DFT results

Compound & Space group & System & Theory & Remark & Surface energy γ [J/m^2] \\
\hline
SrAcAlTiO6 & P4/nmm & (001) surface & r2SCAN & - & 1.37 \\
Pa3Ge & I-42m & (100) surface & r2SCAN & - & 1.56 \\
La$_2$YB$_3$O$_9$(31-1) slab & No. 15 & - & r2SCAN & - & 0.74 \\
Zr$_2$W$_3$Re(21-31) slab & No. 166 & - & r2SCAN & - & 3.23 \\
W3Al2Si4 & C2 & (001) surface & r2SCAN & - & 2.21 \\
ScGe$_5$(001) slab & No. 63 & - & r2SCAN & - & 0.82 \\
BiSe2 & P-3m1 & (10-12) surface & r2SCAN+rVV10 & - & 0.21 \\
Zn$_2$ScTi$_2$TaO$_{10}$(010) slab & No. 57 & - & r2SCAN & - & 0.91 \\
Li$_7$TlAg$_{32}$F$_{40}$(100) slab & No. 75 & - & r2SCAN & - & 0.47 \\
NbGaGe(010) slab & No. 43 & - & r2SCAN & - & 1.83 \\
YNHCl(0001) slab & No. 166 & - & r2SCAN+D4 & - & 0.08 \\
Hf$_3$Ni$_3$Sb$_4$(310) slab & No. 220 & spin-paired calculation & r2SCAN & may be polar & 1.42 \\
ScCuSb(11-23) slab & No. 186 & - & PBEsol & - & 1.28 \\
Zn2Ge2Te5 & P-3m1 & (01-11) surface & r2SCAN+rVV10 & - & 0.35 \\
Hf5GaGe3 & P63/mcm & (0001) surface & r2SCAN & - & 1.74 \\
Zn4PS2Br & Pmn21 & (110) surface & r2SCAN & - & 0.32 \\
BeO & R3m & (10-11) surface & r2SCAN & may be polar & 1.94 \\
Tl$_2$HfO$_3$(100) slab & No. 62 & - & r2SCAN & - & 0.33 \\
ZnSnP$_2$ (zinc tin diphosphide) & No. 164 & (0001) slab & PBEsol & - & 0.18 \\
RbKMgSnS4 & I222 & (110) surface & r2SCAN & - & 0.20 \\
spinel cadmium selenochromite(100) slab & - & - & r2SCAN & may be polar & 0.74 \\
Cu$_6$Sn$_5$(111) slab & No. 15 & - & RPBE & - & 0.61 \\
Ru$_2$AlGe$_2$(112) slab & No. 139 & - & r2SCAN & - & 0.91 \\
BaHgS$_2$(111) slab & No. 26 & - & r2SCAN+rVV10 & perhaps lowered by a distortion & 0.64 \\
chalcopyrite ZnGeP2 & I-42d & (102) surface & r2SCAN+rVV10 & - & 1.08 \\
CaBi$_4$Si$_3$O$_{13}$(0001) slab & No. 173 & - & r2SCAN & may be polar & 0.95 \\
SmRh$_2$Ge$_2$(001) slab & No. 129 & - & r2SCAN & - & 1.52 \\
TbCrSi(013) slab & No. 62 & - & r2SCAN & - & 1.51 \\
LiMg$_6$Ni(114) slab & No. 139 & spin-paired calculation & r2SCAN & - & 0.85 \\
MoNiBi4 & P21212 & (021) surface & r2SCAN+rVV10 & - & 0.72 \\
NiIr3 & I4/mmm & (111) surface & r2SCAN & - & 2.67 \\
Zr$_{21}$S$_8$(130) slab & No. 87 & - & r2SCAN & - & 1.62 \\